Calculated properties

According to r2SCAN, S₄N₂ (space group P4₂nm) has a formation enthalpy of 0.45 eV per atom.
At the r²SCAN+U level, hexagonal delafossite AgFeO₂ shows a formation enthalpy of -1.17 eV per atom.
According to r2SCAN, Pa₂ZnAl₃ intermetallic (space group P6₃/mmc) has a formation enthalpy of -0.30 eV per atom.
At the r2SCAN level, the thallium barium tantalum oxide TlBa₂TaO₆ (space group Fm-3m) shows a formation enthalpy of -2.67 eV per atom.
According to r2SCAN, Ti₄NbIn₃ intermetallic (space group P4/mmm) has a formation enthalpy of -0.22 eV per atom.
According to r2SCAN, the scandium magnesium carbide Sc₃MgC (space group Pm-3m) has a formation enthalpy of -0.40 eV per atom.
According to r2SCAN, Sr2Cu5Al5 (space group Amm2) has a formation enthalpy of -0.29 eV per atom.
At the HSEsol level, the cesium erbium sulfide CsErS₂ (space group R-3m) shows a formation enthalpy of -2.07 eV per atom.
At the PBEsol level, the thulium cobalt germanide TmCo₂Ge₂ (space group I4/mmm) shows a formation enthalpy of -0.66 eV per atom.
According to r²SCAN+U, Sr₂CuTeO₆ (space group I4/m) has a formation enthalpy of -2.12 eV per atom.
At the r²SCAN+U level, the zinc manganese titanium oxide ZnMnTi₂O₆ (space group R3) shows a formation enthalpy of -2.75 eV per atom.
According to r2SCAN, L12 LiAl₃ has a formation enthalpy of -0.08 eV per atom.
According to r²SCAN+U, GeV₃O₉ (space group I4cm) has a formation enthalpy of -2.20 eV per atom.
According to r2SCAN, the scandium hafnium nitride Sc₃Hf₄N₈ (space group C2/m) has a formation enthalpy of -1.96 eV per atom.
According to HSE06, ZrGe₂O₆ (space group P-31m) has a formation enthalpy of -2.31 eV per atom.
According to r²SCAN+rVV10, InSbSe (space group P2₁/m) has a formation enthalpy of -0.45 eV per atom.
According to HSE06, the scandium tungsten oxide Sc₆WO₁₂ (space group R-3) has a formation enthalpy of -3.41 eV per atom. In the lab, it shows a formation enthalpy of -6577.2 kJ/mol.
At the r2SCAN level, the erbium iron germanide ErFe₂Ge₂ (space group I4/mmm) shows a formation enthalpy of -0.47 eV per atom.
At the r2SCAN level, Tl₃SiTe₃ (space group P-1) shows a formation enthalpy of -0.34 eV per atom.
At the r2SCAN level, the cerium tungsten oxide Ce₆WO₁₂ (space group R-3) shows a formation enthalpy of -3.49 eV per atom.
At the r2SCAN level, SrPtCd intermetallic (space group Pnma) shows a formation enthalpy of -0.75 eV per atom.
At the r2SCAN level, the barium manganese sulfide Ba₂MnS₃ (space group Pnma) shows a formation enthalpy of -2.03 eV per atom.
At the r²SCAN+rVV10 level, SrZnSe2 (space group Pmn21) shows a formation enthalpy of -1.47 eV per atom.
According to r2SCAN, LiMgIrIn intermetallic (space group F-43m) has a formation enthalpy of -0.45 eV per atom.